Calculated properties

Within r2SCAN meta-GGA, ScHfMoReC4 in #156 is found to have a magnetic moment per atom of 0.0 μB/atom.
Within r2SCAN+rVV10, β-MgAgSb is found to have a ΔE_f of -0.2 eV per atom.
Within r2SCAN meta-GGA, the manganese iron carbide Mn5FeC3 in #8 is found to have a maximum magnetic moment on an individual atom of 2.55 Bohr magnetons, a saturation magnetization of 1.89 T, a magnitude of the spin polarisation of the Fermi-level density of states of 35 % and a FM stabilisation energy against the most favourable competing order of 33 meV per magnetic atom.
Within r2SCAN+rVV10, ThI2Br2 in #74 is found to have a magnetic moment per atom of 0.0 μB/atom.